alpha-Al2O3 (space group R-3c), N on O's site next to N on O's site, charge +1, spin 1/2, about C1 symmetry, nucleus: Al with 5 O at 1.85 to 1.97 Å and 1 N at 2.04 Å, 2.04 Å from the atom with the most spin by DD-PBE0 on HSE06 geometries (remark: the isotropic part lacks core polarization) → isotropic ²⁷Al HFCC -10.3 MHz, axial part b of the aluminum-27 hyperfine interaction (A∥ = A_iso + 2b) 1.60 MHz